First-principles data

1. Mg2ScSbO6 (space group R3): r²SCAN density 4.71 g/cm³, energy above competing phases -4 meV/atom, cohesive energy 5.45 eV/atom
2. α-Ga2O3 (space group R-3c): r²SCAN density 6.46 g/cm³, energy above competing phases 18 meV/atom, cohesive energy 4.91 eV/atom [observed: density 6.4762 g/cm³ (α (corundum), 297 K, X-ray density); Ga2O3 (β, monoclinic, C2/m): cohesive energy 4.9031 eV per atom (0 K)]
3. SrMg8Ag4 (space group I4/mmm): r²SCAN density 4.23 g/cm³, energy above competing phases 23 meV/atom, cohesive energy 2.23 eV/atom, states at Fermi level 0.48 per eV per atom
4. Ru2TaGd (space group No. 123): r²SCAN density 12.61 g/cm³, energy above competing phases -12 meV/atom, cohesive energy 6.54 eV/atom, states at Fermi level 0.37 per eV per atom
5. InBa3N (space group No. 221), treated as non-magnetic: r²SCAN density 5.17 g/cm³, cohesive energy 3.16 eV/atom, states at Fermi level 1.309 per eV per atom
6. GaAsSe3 (space group No. 36): r2SCAN+rVV10 density 5.16 g/cm³, energy above competing phases 48 meV/atom, cohesive energy 3.21 eV/atom
7. Rh2B (space group No. 160), treated as non-magnetic: r²SCAN density 10.43 g/cm³, cohesive energy 5.94 eV/atom, states at Fermi level 0.771 per eV per atom
8. ZrCaSb (space group No. 139): r²SCAN density 5.20 g/cm³, energy above competing phases 69 meV/atom, cohesive energy 4.31 eV/atom, states at Fermi level 0.77 per eV per atom
9. MnCa48Ge7O64 (space group No. 225): r²SCAN density 3.51 g/cm³, energy above competing phases 65 meV/atom, cohesive energy 5.56 eV/atom
10. MgGa2SnN4 (space group I-42m): r2SCAN+rVV10 density 5.62 g/cm³, energy above competing phases 43 meV/atom, cohesive energy 4.39 eV/atom
11. Hf3Se5 (space group No. 157): vdW-DF-cx density 7.36 g/cm³, energy above competing phases 274 meV/atom, states at Fermi level 0.43 per eV per atom
12. NbSe2Br2 (space group No. 2): r2SCAN+rVV10 density 5.21 g/cm³, energy above competing phases -16 meV/atom, cohesive energy 3.91 eV/atom